Calculated properties

With DFT (r2SCAN), we obtain for interstitial Pd in rutile SnO2 (space group P42/mnm) (in the lowest form on its migration path) (remark: not checked against measurements) a lowest principal value of the elastic dipole tensor for q = +2, E_F = E_VBM (positive = expansive) of 8.2 eV, a middle eigenvalue of the elastic dipole tensor, charge state +2, E_F at the valence band maximum (positive for lattice expansion) of 16.5 eV and a highest principal component of the elastic dipole tensor, P_max (charge state +2, Fermi level at the valence band maximum, positive for expansion of the host) of 22.5 eV. With hybrid DFT (HSE06), we obtain for F on O's site next to a vacancy of Ga in β-Ga2O3 (space group C2/m) (charge 0, spin 1, on the Ga site with 4 O at a mean 1.84 Å and the O site with 3 Ga at a mean 1.91 Å, about C1 symmetry, nucleus: F with 2 Ga at 1.95 to 1.97 Å, part of the defect, 7.39 Å from the atom with the most spin) (remark: in a test radical the isotropic part was over 25% off the all-electron value) a smallest-magnitude principal value of the ¹⁹F hyperfine tensor of -1.06 MHz, a middle-magnitude ¹⁹F HFC tensor principal component of -1.56 MHz, a principal value of A(¹⁹F) with the largest magnitude of 2.36 MHz and a core-polarization contribution to the isotropic ¹⁹F hyperfine constant of -0.39 MHz. With transition-state theory on rev-vdW-DF2//r2SCAN+rVV10, we obtain for the reaction Sn-O-H* + Sn(NMe2)4 → Sn-O-Sn(NMe2)3* + HNMe2 (next cycle's ligand exchange; following O-H* + SnCl4 → O-SnCl3* + HCl and then O-SnCl3* + H2O → O-SnCl2(OH)* + HCl and then O-SnCl2(OH)* + H2O → O-SnCl(OH)2* + HCl and then O-SnCl(OH)2* + H2O → O-Sn(OH)3* + HCl; the grafted Sn is bonded to one O and one OH of the surface) on α-cristobalite SiO2(101) slab with 4.9 single Si–OH groups per square nanometer of surface (calculated in a cell of 1.63 square nanometers) (remark: r2SCAN+rVV10 missed its lab check on barriers; a barrierless path may exist; the products lie above the transition state; the starting surface has a lower form) a lg(k/s⁻¹) for passage over the barrier from the adsorbed state at 100 °C of 11.9. With DD-PBE0 on HSE06 geometries, we obtain for a pair made of nitrogen at the oxygen position and hydrogen at an interstitial site (N_O–H_i) in HfO2 (hafnium(IV) oxide) (space group Pca2_1) (charge -1, spin 1/2, on the O site with 3 Hf at a mean 2.10 Å, about C1 symmetry, nucleus: Hf with 6 O at 2.03 to 2.25 Å and 1 N at 2.17 Å, 3.53 Å from the atom with the most spin) (remark: hardly checked against measurements for such a metal; this charge is never the stable one; the electron may be partly the host's own; the orbital term is left out, and may be large; the isotropic part lacks core polarization) an isotropic hyperfine coupling constant of ¹⁷⁷Hf of 17.2 MHz and a ¹⁷⁷Hf anisotropic hyperfine parameter b (A∥ = a + 2b) of 0.41 MHz. With PBE0-D3(BJ)/SMD//B3LYP-D4, we obtain for the reaction of the HF2⁻ anion with Ti(OH)3–OTi(OH)3 (model compound for TiO2) that cleaves the Ti–O linkage in water (3 extra explicit H2O, [etchant] = 1 M, incoming ligand coordinates to the metal first) (remark: this method missed its lab check; includes the metal's uptake of water; the metal may hold too few waters; forms with a further bridge, which can be much lower, were left out) an activation free energy from the separated reactants to the first transition state (Ti–F bond formation) at 25 °C of 17.6 kJ/mol, a G_rel(TS2) at 25 °C (Ti–F bond making, isolated reactants = 0) of 7.0 kJ/mol and a relative Gibbs energy of TS3 (Ti-O scission, 25 °C, separated reactants = 0) of 4.1 kJ/mol. Calculations on Ga on Hf's site next to Ta on Hf's site in HfZrO4 (space group Pc) (polar orthorhombic phase, Hf and Zr in alternate (001) planes, charge -1, spin 1/2, about C1 symmetry, nucleus: Zr with 7 O at 2.08 to 2.29 Å, 3.39 Å from the atom with the most spin) with r2SCAN on HSE06 geometries (remark: hardly checked against measurements for such a metal; the isotropic part is numerically unsure by about 3 MHz; the isotropic part lacks core polarization; in a test radical the isotropic part was over 25% off the all-electron value) yield an isotropic ⁹¹Zr HFCC of -3.54 MHz. Calculations on a Zn atom (neighbours O at 1.94, 1.97 and 2.03 Å; H at 1.72 Å; nearest metal Ga at 2.76 Å; 1.72 Å from the defect) at an O vacancy holding one H (charge +1; as H on metal; the missing O was bonded to 1 Ga and 3 Zn; nearest metals Zn at 1.9 Å, Zn at 1.9 Å, Ga at 2.0 Å, Zn at 2.4 Å and Zn at 3.7 Å) in a-GaZnO (Ga:Zn = 1:1) with DFT (r2SCAN) (remark: such values missed their lab check; a learned potential made the glass) yield a QCC C_Q for Zn-67 of 25.3 MHz and an asymmetry parameter of the nuclear quadrupole interaction of 0.49. With CCSD(T)//ωB97X-D3(BJ), we obtain for the gas-phase dissociative electron attachment e⁻ + ZnMe(tBu) → Zn(tBu)⁻ + CH3 (remark: not checked against measurements) a thermochemical reaction threshold ΔE(0 K) of 2.12 eV.